According to DFT-r2SCAN, SnGa<sub>2</sub>Au<sub>4</sub> (Cmmm) has an interband part of Im ε(ω) at a photon energy of 0.5 eV of 108, an interband part of Im ε(ω) at a photon energy of 0.75 eV of 93, an interband part of Im ε(ω) at a photon energy of 1 eV of 67, an interband part of Im ε(ω) at a photon energy of 1.25 eV of 45, an interband part of Im ε(ω) at a photon energy of 1.5 eV of 32 and an interband part of Im ε(ω) at a photon energy of 2 eV of 17.

According to DFT-r2SCAN, Ti8CN4 (R-3m) has a volume-specific absorption cross-section σ<sub>abs</sub>/V of a small sphere in H₂O (400–700 nm) of 16 μm²/μm³ and a volume-specific absorption cross-section σ<sub>abs</sub>/V of a small sphere in H₂O (700–1350 nm) of 5.3 μm²/μm³.